{"compound": "CsRb4Br5", "space_group": "Immm", "system": "(001) surface, 12.2 Å film", "method": "HSE", "E_vac − E_VBM [eV]": 6.14}
{"compound": "ordered In2S1.5Se1.5", "space_group": "No. 5", "system": "(100) facet, 4.9 Å slab", "method": "r²SCAN", "E_vac − E_VBM [eV]": 6.25}
{"compound": "SnGe4Si", "space_group": "No. 8", "system": "(010) facet, slab thickness 4.1 Å, H-passivated", "method": "HSE12s", "E_vac − E_VBM [eV]": 5.31}
{"compound": "ZnV2O6", "space_group": "No. 38", "system": "(110) facet, 5.6 Å slab", "method": "vdW-DF-cx", "E_vac − E_VBM [eV]": 7.65}
{"compound": "ordered Mg0.25Cd0.25Zn0.5Se", "space_group": "No. 8", "system": "(010) facet, 4.1 Å slab", "method": "HSE", "E_vac − E_VBM [eV]": 6.54}
{"compound": "Cs2SrZn2S4", "space_group": "C2/m", "system": "(110) surface, 11.8 Å film", "method": "GGA-PBEsol", "E_vac − E_VBM [eV]": 4.92}
{"compound": "AgCoF4", "space_group": "No. 65", "system": "(010) facet, 7.2 Å slab", "method": "r2SCAN+rVV10", "remark": "not the ground state", "E_vac − E_VBM [eV]": 7.60}
{"compound": "AgZnInTe3", "space_group": "No. 8", "system": "(010) facet, 6.7 Å slab", "method": "GGA-PBEsol", "E_vac − E_VBM [eV]": 5.06}
{"compound": "SrCoSeO6", "space_group": "No. 149", "system": "(11-20) facet, 7.3 Å slab", "method": "r2SCAN+rVV10", "E_vac − E_VBM [eV]": 6.81}
{"compound": "CuGaOS", "space_group": "No. 14", "system": "(001) facet, 5.9 Å slab", "method": "DFT-LDA", "E_vac − E_VBM [eV]": 5.93}
{"compound": "ordered MgSe0.5Te0.5", "space_group": "No. 160", "system": "(11-20) facet, 6.6 Å slab", "method": "r²SCAN", "E_vac − E_VBM [eV]": 5.93}
{"compound": "NaLiTe", "space_group": "No. 129", "system": "(100) facet, 11.2 Å slab", "method": "HSE", "E_vac − E_VBM [eV]": 5.13}